an O vacancy with added NH near the interface of amorphous HfO₂ on amorphous In₂O₃ (at a depth of 1.3 Å in amorphous In₂O₃ from interface 1) was studied in HISS (remark: one site in one model; the glass itself may hold the carrier; the passivant doesn't stay bonded at the defect; the defect moves or rebonds away from this site; an unsure charge correction; its depth differs with its charge; the same calculation in HSE06 missed its lab check), where its defect level (+5/0) above E_V of a-In₂O₃ equals 2.57 eV.